Computed values

Calculations on interstitial O near the interface of Al2O3 on cation-terminated In0.5Ga0.5As(001) (0.7 Å into the In0.5Ga0.5As from interface 2, the lower cation-terminated (001) face of In0.5Ga0.5As against Al2O3, bonded to 1 As + 1 In at charge +2, bonded to 1 Al + 1 Ga + 1 In at charge -2) with TASK (remark: one site in one model; a metastable level in HSE06; includes a wider rearrangement of the stack; the defect moves or rebonds away from this site; not converged with the cell's size; its depth differs with its charge; the same calculation in HSE06 missed its lab check) yield an ε(0/-1) − E_VBM, In0.5Ga0.5As of 0.70 eV.